Simulation summary

r2SCAN gives the Ir2SiZr(001) surface (space group Cmcm) (6.9 Å film) an average DOS within approximately ±0.2 eV of the Fermi level of 0.702 states/eV per atom.
HSE06 predicts that the Cr3Ge2V3(10-10) surface (space group R32) (3.8 Å film) has an average DOS within approximately ±0.2 eV of the Fermi level of 0.522 states/eV per atom.
r2SCAN gives the Fe2MnNi2Pt(110) surface (space group P4mm) (3.7 Å film) (remark: not the ground state) an average DOS within approximately ±0.2 eV of the Fermi level of 0.775 states/eV per atom and a maximum spin magnetic moment on a single atom of 4.075 Bohr magnetons.
v2-sregTM gives Sr7Ca3 (space group P-1) an average DOS within approximately ±0.2 eV of the Fermi level of 1.250 states/eV per atom.
BEEF-vdW gives the PtSbSe(010) surface (space group Pmn2_1) (20.7 Å film) an average DOS within approximately ±0.2 eV of the Fermi level of 0.490 states/eV per atom.
PBEsol gives Mo2TaTi (space group P4mm) an average DOS within approximately ±0.2 eV of the Fermi level of 1.035 states/eV per atom, a Fermi-surface average of vF of 4.491 10⁵ m/s, a Voigt–Reuss–Hill shear modulus of 79.68 GPa, a Young's modulus (Voigt–Reuss–Hill average) of 211.7 GPa, an elastic stiffness constant C11 of 348.0 GPa and an elastic stiffness constant C12 of 154.6 GPa.
PBEsol predicts that Au2Sn3 (space group R-3c) has an average DOS within approximately ±0.2 eV of the Fermi level of 0.430 states/eV per atom.
SCAN+rVV10 gives a (001) slab of Pd2Te (about 12 Å thick) an average DOS within approximately ±0.2 eV of the Fermi level of 0.532 states/eV per atom.